| compound | space group | system | method | remark | result |
|---|---|---|---|---|---|
| gaseous Ge(vinyl)2 | - | name: divinylgermanium | binary-encounter-Bethe (BEB) theory on Hartree-Fock orbitals with an ωB97M-V threshold | this method missed its lab check | maximum total ionisation cross section by electron impact 13.6 Å² |
| Ta | Im-3m | substitutional Ir on the Ta site at the 1/2⟨111⟩ screw dislocation, Burgers vector 1/2⟨111⟩, line along ⟨111⟩, one defect per 8.5 Å of line | r2SCAN on PBEsol geometries | this method missed its lab check; only the best place tried, as it's hardly bound or is repelled | binding energy to the dislocation (positive = attractive) -0.07 eV |
| reaction SiH2Cl2* → SiH2Cl* + Cl* on Ni-terminated δ-Ni2Si(100) (axes b < a < c) precovered with 5.7 Cl per nm² | - | 1.05 nm² cell | optB88-vdW//rev-vdW-DF2 | not checked against measurements; the layer rearranges into a higher form than its reference, and a lower one may exist | surface reaction energy ΔE, each adsorbate in its own cell -0.24 eV |
| H<sub>2</sub>(ads) → 2 H(ads) on the Ru(0001) surface with a preadsorbed Me-amd coverage of 3.1 nm⁻² | - | 1.59 nm² cell, Me-amd: N,N'-dimethylacetamidinate | rev-vdW-DF2 | this method missed its lab check on clean surfaces' barriers; no saddle was found on the path; the clean surface's cell may differ in width | change in energy of the proposed path's highest point on going from the clean to the covered surface, both measured from the gas 0.19 eV |
| V,N-codoped monoclinic ZrO<sub>2</sub> (P21/c) with V on 3.12% of cation sites and N on 1.56% of anion sites | - | stress-free, one quasi-random Zr31VO63N cell | r2SCAN+rVV10 | not checked against measurements | B<sub>H</sub> 167 GPa; Hill-averaged shear modulus 90 GPa |
| Si<sub>4</sub>O<sub>5</sub>N<sub>2</sub> in non-crystalline form | - | reaction Si-O + H2 → Si-H + H-O of one molecule with one Si-O bond, mean over 3 typical bonds | r2SCAN+rVV10 | barely checked against measurements; a learned potential made the glass; probably about 0.2 eV too low, to judge by coupled cluster on molecules; at some sites the attacked bond doesn't fully break | energy of the transition state with respect to the separated reactants (free molecule and glass) 2.65 eV; reaction barrier measured from the molecule's most stable state beside the bond 2.68 eV |
| a single Au adatom on bare ZrN(100) | - | - | transition-state theory on r2SCAN+rVV10 | this method missed its lab check on barriers; the program warned about an electronic state; only a scale, as the barrier is under 3 kT | adatom hop rate per path along the easy diffusion direction at 25 °C 6.9e+10 s⁻¹; adatom hop rate per path along the easy diffusion direction at 100 °C 1.3e+11 s⁻¹; adatom hop rate per path along the easy diffusion direction at 250 °C 2.5e+11 s⁻¹; adatom hop rate per path along the easy diffusion direction at 400 °C 3.6e+11 s⁻¹ |
| β-Ga2O3 | C2/m | Fe on Ga's site next to Li on Ga's site, charge +1, spin 3, on the Ga site with 4 O at a mean 1.84 Å and the Ga site with 6 O at a mean 2.00 Å, about C1 symmetry, nucleus: O with 3 Ga at 1.85 to 2.01 Å, 5.79 Å from the atom with the most spin | HSE06 | - | isotropic hyperfine interaction with the oxygen-17 nucleus -6.63 MHz; A<sub>dip</sub>(¹⁷O) (A∥ = A<sub>iso</sub> + 2A_dip) -4.52 MHz; oxygen-17 quadrupole coupling constant (QCC) 2.92 MHz; η<sub>EFG</sub> 0.13; Voronoi atomic spin population ρ 0.153 electrons; PAW-sphere s spin population of the atom 0.006 electrons |